Compound & Space group & Case & Functional & Result \\
\hline
W5Ag2 & C2/m & - & PET-OMAD-S (machine-learned potential) & lowest q = 0 optical phonon frequency ν_opt (minus sign if imaginary) 56.19 1/cm \\
RuIrO4 & Cmmm, orthorhombic & neutral Ir vacancy (V_Ir), 24-atom simulation cell & HISS & density of electronic states g(E) within roughly 0.4 eV on either side of the Fermi level 0.196 states/eV per atom \\